added argon atom in amorphous Ti35Si22N43, in one cell, at the highest saddle of the easiest endless path, with nearby atoms Ti 2.49, N 2.51, Ti 2.52, N 2.56, Si 2.56, Si 2.63, N 2.68, N 2.68, N 2.78, Ti 3.00 Å away, without zero-point energy by r2SCAN (remark: not checked against measurements; a most stable site has a host atom moved to another place, and a lower one may have been missed; for H in metallic glasses such barriers are mostly above the measured ones; a learned potential made the glass) → activation energy for diffusion Qd 4.60 eV